r2SCAN predicts that an oxygen–hafnium defect pair (O_i–Hf_In) in bixbyite In2O3 [Ia-3, #206] (charge state -1, at the In site coordinated by 6 O at 2.13–2.23 Å) (remark: such values missed their lab check, which had only other elements) has an In 3d BE shift vs. the defect-free crystal in the initial-state approximation (single atom 2.8 Å from the defect centre, 3rd highest in value of 3 environments at this distance) of -0.56 eV, an initial-state In 3d core-level binding energy shift relative to the pristine crystal for an atom 2.8 Å from the defect center (2nd highest value among 3 inequivalent site types at that distance) of -0.50 eV, an initial-state In 3d ΔBE referenced to the defect-free host (1 atom, distance to defect center 2.8 Å, algebraic maximum over 3 nonequivalent sites at that distance) of -0.18 eV and an In 3d EB(defective) − EB(pristine) in the initial-state picture for an atom 3.5 Å from the defect centre of -0.29 eV.